monoclinic FeF2 (C2/m); r2SCAN+U; density 4.08 g/cm³; energy relative to the most stable decomposition products 39 meV atom⁻¹ [expt.: FeF2 (rutile, P42/mnm): density = 4.28 g/cm³]
trigonal NaFe2O3 (P-3m1); r2SCAN+rVV10; calculated electronic band gap 0.00 eV